Computed values

Within PBEsol, Si: silicon with 2 Cu and 1 H added, and 1 Si removed, in charge state +1, structure e26fcb is found to have an energy referenced to the starting point of -0.23 eV.